Crystal & Symmetry & System & Method & Remark & Result \\
\hline
BaZn2 & Imma & (110) surface, 6.3 Å film & r2SCAN meta-GGA & doubtful: it includes the strain energy of another functional's geometry & specific surface energy 0.65 J/m² \\
Ga$_2$STe$_2$ & Imm2, No. 44 & - & DFT (PBEsol) & - & calculated widest band gap in the vicinity of the Fermi level 1.309 eV; calculated gap between the highest occupied and lowest unoccupied levels 1.309 eV \\
Rb2AgPS4 & P-1 & (001) surface, 10.1 Å film & r2SCAN meta-GGA & - & EA 1.45 eV \\
Sr$_{15}$Ba & P4/mmm, No. 123 & $\mathrm{v_{Sr}}^{×}$ defect (site 6 of 7), in the strontium-rich limit, using a cell of 32 atoms & r²SCAN+D3(BJ)-ATM+SOC & doubtful: it includes the strain energy of another functional's geometry & energy of formation 1.20 eV \\
germanium monophosphide & - & $\mathrm{P_{Ge}}^{×}$ defect in a sheet, supercell size: 48 atoms & r2SCAN meta-GGA & - & E$_{vac}$ − E$_F$ 4.26 eV \\
OsKOCl$_4$ & - & $\mathrm{Ca_{K}}$ defect in a sheet, 1/4 substitution & r2SCAN meta-GGA & - & N(E) within ~0.4 eV of E$_F$ 0.476 states/eV per atom; spin polarisation in the vicinity of the Fermi level -32.09 %; largest local magnetic moment (spin contribution) 0.184 Bohr magnetons \\
orthorhombic AlPdY & - & - & r²SCAN+D3(BJ)-ATM & - & average volume per atom 19.6 Å^3/atom \\
(0001)-oriented Fe$_6$ScGe$_4$ surface & R$\bar{3}$m, No. 166 & 19.6-Å-thick slab & r2SCAN meta-GGA & not the ground state & E$_{vac}$ − E$_F$ 5.15 eV \\